Calculated properties

Q: What does r²SCAN give for the (105) Mn₂Ni surface in No. 139?
A: The surface energy σ is 1.7 J m⁻².

Task: estimate the HSE06 result for Cs₃Sr₂F₇ in No. 139.
Answer: theoretical min. direct gap 7.91 eV

Q: What does r2SCAN+rVV10 give for MgBeSe₂ in No. 122?
A: The lowest antisite pair formation energy is 0.41 eV.

Task: estimate the r²SCAN result for the (110) ZrTaN₂ surface in No. 123.
Answer: vacuum work function 2.5 eV

Q: What does r2SCAN+rVV10 give for Ti4SnSe8 in R-3m?
A: The B0 is 40 GPa.

Task: estimate the r2SCAN+rVV10 result for the (001) surface of scheelite-type YVO4 in I41/a.
Answer: E_vac − E_CBM (semilocal DFT) 4.40 eV and semi-local DFT ionization potential (IP) 7.57 eV

Q: What does HSE06 with spin-orbit coupling give for LiScSe2 in R-3m?
A: The offset of the lowest direct bandgap above the fundamental bandgap (HSE06 hybrid functional with spin–orbit interaction) is 0.99 eV and the HSE06 energy gap without minus with spin-orbit interaction is 0.16 eV.

Q: What does r²SCAN give for Mn₄Co₃ in No. 139?
A: The mass density is 7.90 g/cm³, the energy relative to the most stable decomposition products is 51 meV/atom, the cohesive energy is 4.02 eV/atom and the DOS at EF is 0.50 per eV per atom.

Task: estimate the r2SCAN+rVV10 result for C2H4O2SeS in Pc.
Answer: mass density 2.50 g/cm³, energy relative to the most stable decomposition products 319 meV/atom and cohesive energy 3.95 eV/atom

Q: What does r2SCAN+rVV10 give for a (110) slab of lanthanum orthoantimonate (LaSbO₄) in No. 14?
A: The surface energy σ is 1.0 J m⁻².

Task: estimate the r2SCAN, against HSE06's band edges result for the Brᵢ defect in γ-tellurium dioxide.
Answer: donor depth below Ec 2.72 eV and acceptor charge transition level referenced to the VBM 1.53 eV

Q: What does RPBE give for the (010) TiGeSi surface in No. 63?
A: The H adsorption energy (RPBE) is 0.13 eV, the N adsorption energy (RPBE) is 0.21 eV and the RPBE adsorption energy difference E_ads(H) − E_ads(N) is -0.079 eV.

Q: What does r²SCAN give for LiPdAu₂O₄ in No. 131?
A: The formation energy from the elements is -0.6 eV/atom.

Q: What does optB86b-vdW give for barium selenite (BaSeO₃) in No. 11?
A: The mass density is 5.08 g/cm³ and the energy relative to the most stable decomposition products is -170 meV/atom.

Task: estimate the DD-r2SCANH with spin-orbit coupling result for TlPaO₃ in No. 221.
Answer: DD-r²SCANH direct–fundamental gap difference Eg,dir − Eg 0.18 eV

Q: What does the study of a defect in HSE06 (with r2SCAN+rVV10's lattice and size correction) give for the Cl_S defect in lithium metathioborate (LiBS₂) in No. 122?
A: The deepest defect level from the nearest band edge (HSE06) is 0.82 eV and the HSE06 donor transition level of the dopant below the conduction-band minimum is 0.82 eV.

Q: What does r2SCAN+rVV10 give for Ga₃AlN₄ in No. 6?
A: The atomic volume is 11 A^3/atom.

Task: estimate the the study of adsorption in the RPA (on RPBE's orbitals and structures) result for the (001) NaSrHg surface in No. 139.
Answer: RPA energy of atop CO relative to its most stable non-atop site 0.11 eV

Task: estimate the r2SCAN+rVV10 result for Hg₄SiSe₆ in No. 9.
Answer: surface area fraction of the dominant form on the equilibrium crystal shape 25 %

Q: What does r²SCAN give for LaPtIn in No. 189?
A: The lowest antisite pair formation energy is 1.60 eV.

Q: What does r2SCAN+rVV10 give for Cs3OI in Pm-3m?
A: The atomic volume is 39 A^3/atom.

Task: estimate the r2SCAN+rVV10 result for KBS2 in R-3c.
Answer: B0 21 GPa

Q: What does r²SCAN give for Nb5Ge3C in P63/mcm?
A: The mass density is 8.36 g/cm³, the energy relative to the most stable decomposition products is -10 meV/atom, the cohesive energy is 6.32 eV/atom and the DOS at EF is 0.38 per eV per atom.

Q: What does r²SCAN give for La₃Zn₃Si₂ in No. 63?
A: The mass density is 5.78 g/cm³, the energy relative to the most stable decomposition products is 41 meV/atom, the cohesive energy is 3.79 eV/atom and the DOS at EF is 0.52 per eV per atom.

Task: estimate the r2SCAN+rVV10 result for SrNiSn₂ in No. 63.
Answer: modulus of rigidity 34 GPa and E 87 GPa

Task: estimate the r2SCAN+U result for Mg₆NiO₈ in No. 225.
Answer: B0 155 GPa

Q: What does r²SCAN give for BaTaO₃ in No. 221 (remark: −1.72 eV on another face)?
A: The DFT-r2SCAN adsorption energy of atomic hydrogen is -1.45 eV.

Q: What does r²SCAN give for Hf2C in R-3m?
A: The modulus of rigidity is 57 GPa and the E is 150 GPa.

Task: estimate the derived from HSE06, and from the study of doping limits (r2SCAN+rVV10, against HSE06's band edges) result for Hg₂BeTe₃ in No. 9.
Answer: Fermi energy range ΔEF between the two doping limits 1.29 eV

Task: estimate the r²SCAN result for famatinite-type Ga₃AlAs₄.
Answer: mass density 4.88 g/cm³, energy relative to the most stable decomposition products 3 meV/atom and cohesive energy 3.44 eV/atom

Q: What does r2SCAN+U give for ferric arsenate (FeAsO₄) in No. 62?
A: The modulus of rigidity is 55 GPa and the E is 138 GPa.

Q: What does RPBE give for Sr₃Ca₂Bi₃ in No. 193 (compare: mixture)?
A: The RPBE equilibrium volume is 37.92 A^3/atom, the RPBE formation energy is -0.839 eV/atom and the maximum local magnetic moment (RPBE) is 0.06 μ_B.